{"compound": "BiCl4Li", "space_group": "C2/m", "system": "nanosheet, 2 layers", "method": "LDA (VWN)", "calculated E_g [eV]": 2.70}
{"compound": "Nb", "system": "(1 1 0) surface, 11.7 Å film", "method": "AM05", "D(E) averaged from about 0.2 eV below to about 0.2 eV above E_F [states/eV per atom]": 1.428}